DFT results

Zr on Hf's site in amorphous HfAl2O5 was studied in HSE (remark: this method failed its lab check; a learned potential made the glass), where its standard deviation of the (0/-1) charge transition level above the VBM across sites equals 0.25 eV.
A carbon-on-silicon substitution in glassy N-Si (42.9 at.% Si, balance N) was studied in HSE (remark: this method failed its lab check in oxides; a learned potential made the glass), where its standard deviation of the (0/-1) charge transition level above the VBM across sites equals 0.37 eV, its standard deviation of the (-1/-2) charge transition level above the VBM across sites equals 0.96 eV and its standard deviation of the (0/-2) charge transition level above the VBM across sites equals 0.53 eV.
A nitrogen-on-oxygen antisite defect in glassy Si$_{0.4}$N$_{0.4}$O$_{0.2}$ was studied in HSE (remark: this method failed its lab check in oxides; a learned potential made the glass), where its standard deviation of the (+1/0) charge transition level above the VBM across sites equals 0.74 eV and its standard deviation of the (0/-1) charge transition level above the VBM across sites equals 0.38 eV.
Within HSE, a lanthanum-on-silicon substitution in glassy O$_{0.4545}$Si$_{0.3636}$N$_{0.1818}$ (remark: this method failed its lab check in oxides; a learned potential made the glass; HSE06 spreads holes too much in silica) is found to have a standard deviation of the (0/-1) charge transition level above the VBM across sites of 0.35 eV.
Within HSE, a carbon-on-oxygen substitution in glassy O$_{0.6364}$La$_{0.1818}$Hf$_{0.1818}$ (remark: this method failed its lab check; a learned potential made the glass) is found to have a standard deviation of the (+1/-2) charge transition level above the VBM across sites of 0.33 eV.
Within HSE, W on Al's site in amorphous LaAlO3 (remark: this method failed its lab check; a learned potential made the glass) is found to have a standard deviation of the (+3/+2) charge transition level above the VBM across sites of 0.20 eV, a standard deviation of the (+2/+1) charge transition level above the VBM across sites of 0.39 eV, a standard deviation of the (+1/0) charge transition level above the VBM across sites of 0.36 eV, a standard deviation of the (0/-1) charge transition level above the VBM across sites of 0.25 eV and a standard deviation of the (+2/0) charge transition level above the VBM across sites of 0.25 eV.
Within HSE, a hydrogen-on-oxygen substitution in glassy O$_{0.6}$La$_{0.4}$ (remark: this method failed its lab check; a learned potential made the glass) is found to have a standard deviation of the (+1/0) charge transition level above the VBM across sites of 0.23 eV.
Within HSE, a europium-on-hafnium substitution in glassy O$_{0.6667}$Hf$_{0.3333}$ (remark: this method failed its lab check; a learned potential made the glass) is found to have a standard deviation of the (0/-1) charge transition level above the VBM across sites of 0.19 eV and a standard deviation of the (-1/-2) charge transition level above the VBM across sites of 0.26 eV.